DFT results

Formula	Case	Method	Remark	Result
a-Al2O3 (7.2 OH/nm²)	reaction HfI4 → HfI3* + I*, cell footprint 1.11 nm²	r2SCAN+rVV10	one patch of a glass that a learned potential made; other bonds change too; the slab has a lower form	Bader charge of the reacting Al atom at the transition state 2.55 e; Bader charge of the reacting O atom at the transition state -1.63 e; Bader charge of the reacting Hf atom at the transition state 2.40 e; Bader charge of the reacting I atom at the transition state -0.75 e
a-Si3N4 surface bearing 4.3 NH2 groups and 4.3 NH groups per nm²	reaction N-H* + AlMe3 → N-AlMe2* + CH4 (AlMe3 = trimethylaluminium), cell footprint 1.16 nm²	r2SCAN+rVV10	one patch of a glass that a learned potential made; the slab has a lower form	Bader charge of the reacting Al atom at the transition state 2.43 e; Bader charge of the reacting C atom at the transition state -0.61 e